{"formula": "Cd2Li2TlRbTe4", "sg": "C222, No. 21", "xc": "HSE06 hybrid DFT", "average volume per atom [A^3/atom]": 32}
{"formula": "Ga2BeTe4", "sg": "I-4, No. 82", "xc": "DFT-LDA", "calculated bandgap energy [eV]": 0.9}